Formula, Symmetry, Method, Result
tetragonal Mg₄Pd₁₅Cu, P4/mmm, r2SCAN, Pd 4d projected DOS at the Fermi level (states/eV per Pd atom) 1.09; Cu 3d projected DOS at the Fermi level (states/eV per Cu atom) 0.20
orthorhombic MgZr₆Zn₅, Immm, r2SCAN, Zr 4d projected DOS at the Fermi level (states/eV per Zr atom) 0.32; Zn 3d projected DOS at the Fermi level (states/eV per Zn atom) 0.005
tetragonal HfZrRh₄Zn₂, P4/mmm, r2SCAN, Hf 5d projected DOS at the Fermi level (states/eV per Hf atom) 0.23; Zr 4d projected DOS at the Fermi level (states/eV per Zr atom) 0.27; Rh 4d projected DOS at the Fermi level (states/eV per Rh atom) 0.11; Zn 3d projected DOS at the Fermi level (states/eV per Zn atom) 0.003
monoclinic Zr₂Ni₆Cu, C2/m, r2SCAN, Zr 4d projected DOS at the Fermi level (states/eV per Zr atom) 0.68; Ni 3d projected DOS at the Fermi level (states/eV per Ni atom) 0.62; Cu 3d projected DOS at the Fermi level (states/eV per Cu atom) 0.15
tetragonal Fe₃Rh₂Pt, P4/mmm, r2SCAN, Fe 3d projected DOS at the Fermi level (states/eV per Fe atom) 0.55; Rh 4d projected DOS at the Fermi level (states/eV per Rh atom) 0.39; Pt 5d projected DOS at the Fermi level (states/eV per Pt atom) 0.18
orthorhombic SrZn₄, Cmcm, r2SCAN, Sr 4d projected DOS at the Fermi level (states/eV per Sr atom) 1.06; Zn 3d projected DOS at the Fermi level (states/eV per Zn atom) 0.007
rhombohedral Sr₂CaPt₉, R3̄m, r2SCAN, Sr 4d projected DOS at the Fermi level (states/eV per Sr atom) 0.12; Ca 3d projected DOS at the Fermi level (states/eV per Ca atom) 0.11; Pt 5d projected DOS at the Fermi level (states/eV per Pt atom) 0.61
CaAg4Al6, P-6m2, r2SCAN, Ca 3d projected DOS at the Fermi level (states/eV per Ca atom) 0.34; Ag 4d projected DOS at the Fermi level (states/eV per Ag atom) 0.046; Al 3p projected DOS at the Fermi level (states/eV per Al atom) 0.32
orthorhombic SrCo₂Ga₂, Fddd, r2SCAN, Sr 4d projected DOS at the Fermi level (states/eV per Sr atom) 0.099; Co 3d projected DOS at the Fermi level (states/eV per Co atom) 0.33; Ga 4s projected DOS at the Fermi level (states/eV per Ga atom) 0.016; Ga 4p projected DOS at the Fermi level (states/eV per Ga atom) 0.17
hexagonal SrMg₆Au₄, P6̄m2, r2SCAN, Sr 4d projected DOS at the Fermi level (states/eV per Sr atom) 0.95; Au 5d projected DOS at the Fermi level (states/eV per Au atom) 0.051
YIrIn5, P4/mmm, r2SCAN, Y 4d projected DOS at the Fermi level (states/eV per Y atom) 0.40; Ir 5d projected DOS at the Fermi level (states/eV per Ir atom) 0.34; In 5s projected DOS at the Fermi level (states/eV per In atom) 0.052; In 5p projected DOS at the Fermi level (states/eV per In atom) 0.21
hexagonal Y₂Cu₃Al, P6₃/mmc, r2SCAN, Y 4d projected DOS at the Fermi level (states/eV per Y atom) 0.75; Cu 3d projected DOS at the Fermi level (states/eV per Cu atom) 0.091; Al 3p projected DOS at the Fermi level (states/eV per Al atom) 0.36